First-principles data

| formula | case | method | remark | lowest formation energy of an interfacial Rh vacancy (against bulk Rh) [eV] | lowest formation energy of an interfacial Rh interstitial (against bulk Rh) [eV] |
|---|---|---|---|---|---|
| coherent interface of Rh(111) with Ru(0001) | 1:1 coincidence cell, rotation angle 0°, Ru strained by -0.6% and -0.6% | DFT-r2SCAN | an idealized interface | 1.78 | 6.50 |